{"formula": "KFeP", "sg": "P4/nmm", "case": "at 1.5 GPa", "xc": "TPSS", "DOS within ~0.2 eV of E_F [states/eV per atom]": 0.545}